## LaCu2Zn5 (Immm)
r²SCAN results
theoretical band gap: 0.00 eV

## K3BiS3 (P213)
HSE results
theoretical band gap: 3.42 eV

## Sr3Ni2CmO8 (Amm2)
HSE results
theoretical band gap: 0.00 eV

## Ra3Fe2AmO9 (P-3m1)
HSE results
theoretical band gap: 1.88 eV

## Zn3AuRh2 (Cmmm)
r²SCAN results
theoretical band gap: 0.00 eV

## YbKO2 (P63/mmc)
HSE results
theoretical band gap: 4.73 eV

## GaSr3As3 (Pnma)
r2SCAN+rVV10 results
theoretical band gap: 1.01 eV

## SnTlCsO3 (C2/c)
HSE results
theoretical band gap: 3.14 eV

## BiIn3Pd12 (P4/mmm)
HSE results
theoretical band gap: 0.00 eV

## BiIn5Mg4 (Pmmm)
r²SCAN results
theoretical band gap: 0.00 eV

## Al2Si2O5(OH)4 (Cc)
HSE results
theoretical band gap: 7.17 eV

## TmRbS2 (R-3m)
HSE results
remark: 4f levels left out
theoretical band gap: 3.24 eV

## K3ReCl2F6 (C2/m)
HSE results
theoretical band gap: 1.99 eV

## LaBaTe2 (P63/mmc)
HSE results
theoretical band gap: 0.00 eV

## Au2CuSr2 (C2/m)
r²SCAN results
theoretical band gap: 0.00 eV

## Al2Ru3Pr5 (I213)
r²SCAN results
remark: 4f levels left out
theoretical band gap: 0.00 eV